formula, symmetry, system, method, remark, A_iso(⁶⁹Ga) [MHz], axial hyperfine coupling constant b of ⁶⁹Ga (with A∥ = a + 2b) [MHz]
wurtzite GaN, P63mc, "F on N's site next to P on N's site, charge +1, spin 1/2, about C1 symmetry, nucleus: Ga with 4 N at 1.93 to 1.95 Å, 5.17 Å from the atom with the most spin", PBEsol on HSE06 geometries, this charge is never the stable one; the isotropic part lacks core polarization, 55.9, 3.02